Simulation summary

thermal ALD Rh on Rh(100), pulse sequence [RhCl(PF₃)₂]2 → Si₂H₆, doses: 10 Pa for 2 s then 100 Pa for 10 s, with 5 s purges by a mean-field microkinetic model on r2SCAN+rVV10//rev-vdW-DF2 (worse than guessing on published processes) (remark: this model missed its lab check; some by-products' volatility is assumed; self-limited growth, with solid Rh5Si3 favoured; growth that counts as self-limited may still rise with the dose) -> net Rh growth per cycle (200 °C) 28 atoms/nm²